| crystal | symmetry | system | method | remark | formation energy [eV/atom] |
|---|---|---|---|---|---|
| LaPt4 | I4/mmm, No. 139 | - | HSE06 | - | -0.59 |
| CoRhPt4 | Cmme | 2 + 2 superlattice | r²SCAN | - | -0.11 |
| CoFe4NiPt6 | P4/mmm, No. 123 | superlattice period 1 + 1 | PET-OMat-S (machine-learned potential) | - | -0.19 |
| AgMgP | P4/nmm, No. 129 | - | PBEsol | - | -0.31 |
| InSb2 | P6/mmm | - | PET-MAD-S 1.6 (machine-learned potential) | - | 0.16 |
| CrHfSeZr | Amm2, No. 38 | superlattice period 1 + 1 | MS2 | doubtful: it includes the strain energy of another functional's geometry | -0.34 |
| AsMg2PSr | Cmmm, No. 65 | superlattice period 1 + 1 | PET-MAD-S 1.6 (machine-learned potential) | - | -1.03 |
| Pt2SnGeO2 | Pc | 2 + 2 superlattice | PBEsol | - | -0.76 |